4H-SiC, (10-10)-oriented surface, 10.7 Å film, hydrogen-capped
functional: DFT-PBE
surface energy relative to the bulk and H2 molecules: -0.078 J/m²